Calculated properties

Q: What does r2SCAN meta-GGA give for FePt8Ga2 (C2/m, monoclinic)?
A: The mean atomic volume is 14.9 A^3/atom.

Q: What does r2SCAN meta-GGA give for LaNi2Zn (R-3m, rhombohedral)?
A: The reflectivity at 450 nm is 51 %, the reflectivity at 550 nm is 59 %, the reflectivity at 633 nm is 58 % and the reflectivity at 650 nm is 58 %.

Task: estimate the r2SCAN meta-GGA result for La14Ru3Pt6 (P3m1, trigonal).
Answer: PDOS(E_F) of lanthanum 5d orbitals per eV per atom of La 1.03, PDOS(E_F) of lanthanum 4f orbitals per eV per atom of La 0.092, PDOS(E_F) of ruthenium 4d orbitals per eV per atom of Ru 0.27 and PDOS(E_F) of platinum 5d orbitals per eV per atom of Pt 0.11

Task: estimate the r2SCAN meta-GGA result for ErIrGe (Pnma, orthorhombic).
Answer: average Bader volume of Er 14.8 Å3, average Bader volume of Ir 23.3 Å3 and average Bader volume of Ge 16.5 Å3